KCu6P2 in P4/mmm, No. 123; r²SCAN; ρλ along the worst axis: 209 ×10⁻¹⁶ Ω m²
CrPdAl2 in P4/mmm, No. 123; r²SCAN; ρλ along the worst axis: 39.4 ×10⁻¹⁶ Ω m²
Eu2O2Br in C2/m; r²SCAN; ρλ along the worst axis: 240 ×10⁻¹⁶ Ω m²; spin polarization P of the electric current: 100 %
Mg3Cu4 in I4/mmm, No. 139; r²SCAN; ρλ along the worst axis: 10.2 ×10⁻¹⁶ Ω m²
Sr2ZnGe2Si in P63/mmc; r²SCAN; ρλ along the worst axis: 296 ×10⁻¹⁶ Ω m²
La2Rh5InSi2 in P4/mbm, No. 127; r²SCAN; ρλ along the worst axis: 56.5 ×10⁻¹⁶ Ω m²
Rh6CuZn in C2/m, No. 12; r²SCAN; ρλ along the worst axis: 12.5 ×10⁻¹⁶ Ω m²
Sr3In8Sn3 in Immm, No. 71; r²SCAN; ρλ along the worst axis: 32.8 ×10⁻¹⁶ Ω m²
TbRh4B4 in P42/nmc, No. 137; r²SCAN; ρλ along the worst axis: 17.7 ×10⁻¹⁶ Ω m²
Fe2CoRh9 in P4/mmm; r²SCAN; ρλ along the worst axis: 17.0 ×10⁻¹⁶ Ω m²
Ti2PdN in R3m, No. 160; r²SCAN; ρλ along the worst axis: 28.6 ×10⁻¹⁶ Ω m²; spin polarization P of the electric current: -16 %
ScHf2Ge2 in P4/mbm, No. 127; r²SCAN; ρλ along the worst axis: 27.0 ×10⁻¹⁶ Ω m²; spin polarization P of the electric current: 37 %